Simulation summary

r²SCAN+rVV10 run on amorphous Al2O3 with 7.2 OH per nm², WCl5 adsorbed on a full inhibitor layer of acetic acid (bound by AcOH + OH* → C2H3O2* + H2O; 5.4 per nm²), 1.11 nm² cell (remark: one patch of a glass that a learned potential made; the reference layer relaxed to a lower form; the slab has a lower form) finished: minimum W(molecule)–O(inhibitor) distance = 2.05 angstrom, precursor W height relative to the top of the undisturbed layer (highest heavy atom) = 0.7 angstrom, net charge of the adsorbed molecule by Bader charge analysis = -0.14 e